* tetragonal ordered Sr₀.₈Ca₀.₂S (I4/mmm, tetragonal): rSCAN calculated energy band gap 2.85 eV
* rhombohedral Ti₃W₂Si₂C₇ (R3m, rhombohedral): HSE calculated energy band gap 0.00 eV
* tetragonal magnesium boron nitride (Mg₃BN₃) (P4/mmm, tetragonal): HSE calculated energy band gap 1.32 eV
* orthorhombic germanium disulfide (GeS₂) (Fdd2, orthorhombic): DFT-LDA calculated energy band gap 2.26 eV [measured: GeS2 (phase not stated): band gap = 3.4 eV]
* tetragonal HfRuCuSi₂ (I4̄m2, tetragonal), +2.25% biaxial strain in the (001) plane: TM calculated energy band gap 0.00 eV
* B2NP (I-42d), +2% uniaxial strain along [100]: M06-SX calculated energy band gap 3.19 eV
* tetragonal Sc₂ZnIn (P4/mmm, tetragonal), +2.25% shear strain between [100] and [001]: HSE calculated energy band gap 0.00 eV
* monoclinic TaWCN (Pm, monoclinic): mTASK calculated energy band gap 0.00 eV
* Pb3SnSe4 (R-3m), -1% biaxial strain in the (0001) plane: HISS calculated energy band gap 0.38 eV
* tetragonal CaLa₂SnN (P4/mmm, tetragonal): vdW-DF calculated energy band gap 0.00 eV
* monoclinic Be₂ZnCdSe₄ (Pc, monoclinic): HSE calculated energy band gap 3.19 eV
* BaRhSnGe2 (I4mm): DFT-LDA calculated energy band gap 0.00 eV